tetragonal TaNi₂(001)/cubic KZnF₃(100), coincidence cell 2 by r²SCAN+rVV10 → minimum distance across the interface d_min 2.03 angstrom, interfacial dipole energy 0.475 eV